- aluminum adatom on copper (100): transition-state theory on r²SCAN+rVV10 (remark: this method missed its lab check on barriers) site-to-site jump frequency per path along the easiest direction at 25 °C 2100 s⁻¹, site-to-site jump frequency per path along the easiest direction at 100 °C 170000 s⁻¹, site-to-site jump frequency per path along the easiest direction at 250 °C 2.5e+07 s⁻¹, site-to-site jump frequency per path along the easiest direction at 400 °C 4.1e+08 s⁻¹